Sr2H3I in P-3m1 by HSE06 => computed electronic band gap 3.02 eV
Ga2Ge2O7 in C2/c by HSE06 => computed Eg (direct) 4.71 eV, computed E_gap with SO coupling 4.71 eV